compound & space group & case & method & WF [eV] \\
\hline
(010)-oriented W₃Ag₂ surface & Fmmm & thickness t = 6.7 Å & PBEsol & 4.8 \\